* monoclinic NbVB8 [C2/m, No. 12]: DFT (PBEsol) (remark: doubtful: it relaxed to a cell whose proportions differ from the given one's by over 8%) bulk modulus 258 GPa
* PtAl5 [C2/m]: DFT (PBEsol) bulk modulus 115 GPa